{"compound": "α-alumina", "system": "Ni in an interstitial position (Ni_i), net magnetization 1 μB (q = +1), 0 μB (q = 0)", "method": "HSE06 + one-dimensional multiphonon theory", "remark": "one vibration describes it poorly; near or past the s-wave limit, so it only shows fast capture; such values missed their lab check badly, and real capture can be far faster", "direct non-radiative multiphonon capture cross-section for electrons at 300 K, defect initially in charge state +1 [cm²]": 5.1e-12, "direct non-radiative multiphonon capture cross-section for electrons at 150 K, defect initially in charge state +1 [cm²]": 1.1e-11, "direct non-radiative multiphonon capture cross-section for electrons at 450 K, defect initially in charge state +1 [cm²]": 3.1e-12, "Cn (300 K, direct multiphonon capture, defect charge q = +1 before capture) [cm³/s]": 9.5e-05, "activation energy of the electron capture cross-section near 300 K, charge state +1 [eV]": -0.03}
{"compound": "β-Ga2O3", "space_group": "C2/m", "system": "Zr on Ga's site next to a vacancy of Ga, on the Ga site with 4 O neighbours at a mean 1.84 Å and the Ga site with 6 O neighbours at a mean 2.00 Å, net spin 1 μB at charge -1 and 0 μB at charge -2, in a metastable form at charge -1 and -2", "method": "HISS + one-dimensional multiphonon theory with HSE06 coupling", "remark": "one charge is never the lowest (negative U); the host also self-traps holes; from an extrapolated curve; other routes probably dominate; such values missed their lab check badly, and real capture can be far faster", "hole capture cross section by direct multiphonon emission at 300 K for the defect in charge state -2 [cm²]": 1.5e-17}
{"compound": "aluminum nitride (AlN)", "system": "Sb dopant on a N site (SbN), net magnetization 1 μB (q = +1), 0 μB (q = 0)", "method": "HISS + one-dimensional multiphonon theory with HSE06 coupling", "remark": "the carrier changes its orbital on the way; from an extrapolated curve; such values missed their lab check badly, and real capture can be far faster", "hole capture cross section by direct multiphonon emission at 300 K for the defect in charge state 0 [cm²]": 1.9e-20}
{"compound": "monoclinic hafnium oxide", "space_group": "P21/c, monoclinic", "system": "W in an interstitial position (W_i), net magnetization 1 μB (q = -3), 0 μB (q = -4)", "method": "DD-r²SCAN + one-dimensional multiphonon theory with HSE06 coupling", "remark": "one charge is never the lowest (negative U); the repulsion is overstated; such values missed their lab check badly, and real capture can be far faster", "direct non-radiative multiphonon capture cross-section for electrons at 300 K, defect initially in charge state -3 [cm²]": 1.8e-21}
{"compound": "4H-silicon carbide", "system": "S-vacancy pair (SC–VC), hexagonal–hexagonal C site pair, spin magnetic moment per defect of 1 μB at charge +1 and 0 μB at charge 0", "method": "DD-r²SCAN + one-dimensional multiphonon theory with HSE06 coupling", "remark": "other routes probably dominate; such values missed their lab check badly, and real capture can be far faster", "direct non-radiative multiphonon capture cross-section for electrons at 300 K, defect initially in charge state +1 [cm²]": 1.8e-18, "hole capture cross section by direct multiphonon emission at 300 K for the defect in charge state 0 [cm²]": 3.3e-21}
{"compound": "β-Si3N4", "space_group": "P63/m", "system": "P on Si's site next to P on Si's site, net spin 0 μB at charge 0 and 1 μB at charge -1", "method": "DD-r²SCAN + one-dimensional multiphonon theory with HSE06 coupling", "remark": "it has rearranged away from the named sites; one charge is never the lowest (negative U); from an extrapolated curve; such values missed their lab check badly, and real capture can be far faster", "direct non-radiative multiphonon capture cross-section for electrons at 300 K, defect initially in charge state 0 [cm²]": 3.5e-15}
{"compound": "A-lanthanum oxide", "system": "N dopant on an O site (NO), net magnetization 1 μB (q = +2), 0 μB (q = +1)", "method": "r²SCAN + one-dimensional multiphonon theory with HSE06 coupling", "remark": "one charge is never the lowest (negative U); the host also self-traps holes; from an extrapolated curve; such values missed their lab check badly, and real capture can be far faster", "hole capture cross section by direct multiphonon emission at 300 K for the defect in charge state +1 [cm²]": 3.1e-17}
{"compound": "cubic yttrium oxide", "system": "Si dopant on an Y site (SiY), 6-fold O-coordinated Y site, mean distance 2.28 Å, total magnetic moment 1 μB for q = 0 and 0 μB for q = -1, metastable configuration for q = 0", "method": "DD-r²SCAN + one-dimensional multiphonon theory with HSE06 coupling", "remark": "it has rearranged away from the named sites; one charge is never the lowest (negative U); such values missed their lab check badly, and real capture can be far faster", "direct non-radiative multiphonon capture cross-section for electrons at 300 K, defect initially in charge state 0 [cm²]": 6.8e-15}
{"compound": "gallium nitride (GaN)", "system": "Ca-Cd pair (CaGa–CdGa), net magnetization 0 μB (q = 0), 1 μB (q = -1)", "method": "HSE06 + one-dimensional multiphonon theory", "remark": "the spin is unsure; may be a broken-symmetry spin state; from an extrapolated curve; near or past the s-wave limit, so it only shows fast capture; such values missed their lab check badly, and real capture can be far faster", "hole capture cross section by direct multiphonon emission at 300 K for the defect in charge state -1 [cm²]": 4e-13, "hole capture cross section by direct multiphonon emission at 150 K for the defect in charge state -1 [cm²]": 9.2e-13, "hole capture cross section by direct multiphonon emission at 450 K for the defect in charge state -1 [cm²]": 2.4e-13, "direct multiphonon hole capture coefficient at 300 K for the defect in charge state -1 [cm³/s]": 4e-06, "Ea(σp) near 300 K, q = -1 before capture [eV]": -0.03}
{"compound": "gallium arsenide (GaAs)", "system": "Sn-vacancy pair (SnGa–VGa), net magnetization 1 μB (q = -1), 0 μB (q = -2)", "method": "r²SCAN + one-dimensional multiphonon theory with HSE06 coupling", "remark": "depends on the cell's size; other routes probably dominate; such values missed their lab check badly, and real capture can be far faster", "direct non-radiative multiphonon capture cross-section for electrons at 300 K, defect initially in charge state -1 [cm²]": 2.9e-20}
{"compound": "zinc oxide (ZnO)", "system": "Ru dopant on a Zn site (RuZn), net magnetization 5 μB (q = +1), 4 μB (q = 0)", "method": "HISS + one-dimensional multiphonon theory with HSE06 coupling", "remark": "such values missed their lab check badly, and real capture can be far faster", "hole capture cross section by direct multiphonon emission at 300 K for the defect in charge state 0 [cm²]": 1.6e-24}